First-principles data

orthorhombic Sc2Hf3ZrC3N3(001) slab [Pmma, #51], slab: large by r2SCAN => adsorption energy of CO by r2SCAN -0.71 eV
monoclinic Pd5B2(100) slab [C2/c, #15] by r2SCAN => adsorption energy of CO by r2SCAN -1.50 eV
rhombohedral LiCuWO4(21-31) slab [R-3, #148] by r2SCAN => adsorption energy of CO by r2SCAN -1.27 eV
tetragonal MgPt4P(001) slab [P4/mmm, #123], slab: large by r2SCAN => adsorption energy of CO by r2SCAN -0.06 eV